gaseous BMeI, name: iodo(methyl)boron | ωB97M-V//ωB97X-D3(BJ) | weight of B-centered 2p orbitals in the relaxed anion's excess-electron orbital 38 % | weight of B-centered 2s orbitals in the relaxed anion's excess-electron orbital 32 % | weight of I-centered 5p orbitals in the relaxed anion's excess-electron orbital 14 % | weight of H-centered 1s orbitals in the relaxed anion's excess-electron orbital 4 % | residual weight of the relaxed anion's extra-electron orbital after projecting out the occupied free-atom shells 7 % | root-mean-square orbital radius r_rms of the excess electron (relaxed anion) 2.0 Å
gaseous B2Br4, name: diboron tetrabromide | ωB97M-V//ωB97X-D3(BJ) | weight of B-centered 2p orbitals in the relaxed anion's excess-electron orbital 50 % | weight of Br-centered 4p orbitals in the relaxed anion's excess-electron orbital 30 % | residual weight of the relaxed anion's extra-electron orbital after projecting out the occupied free-atom shells 19 % | root-mean-square orbital radius r_rms of the excess electron (relaxed anion) 2.0 Å